With DFT-PBEsol, we obtain for random substitution of rhodium by arsenic in Rh (Fm-3m) (2.9 per 100 lattice sites) a root-mean-square displacement of the atoms from their lattice sites of 0.03 Å and a largest principal strain against the perfect crystal at equal volume (in any cell, uncertain by up to 2 points) of 0.2 %.
Calculations on random substitution of silicon by cobalt in Co2Si (Pnma) (12.0 per 100 lattice sites, or 36% of the Si sites, begun with parallel moments) with DFT-PBEsol yield a root-mean-square displacement of the atoms from their lattice sites of 0.09 Å and a largest principal strain against the perfect crystal at equal volume (in any cell, uncertain by up to 2 points) of 0.9 %.
With DFT-PBEsol, we obtain for randomly placed Mo atoms on Ru sites in Ru (P63/mmc) (6.2 per 100 lattice sites) a root-mean-square displacement of the atoms from their lattice sites of 0.02 Å and a largest principal strain against the perfect crystal at equal volume (in any cell, uncertain by up to 2 points) of 0.1 %.
With DFT-PBEsol, we obtain for random substitution of titanium by niobium in TiSi2 (Fddd) (6.2 per 100 lattice sites, or 19% of the Ti sites) a root-mean-square displacement of the atoms from their lattice sites of 0.02 Å and a largest principal strain against the perfect crystal at equal volume (in any cell, uncertain by up to 2 points) of 0.1 %.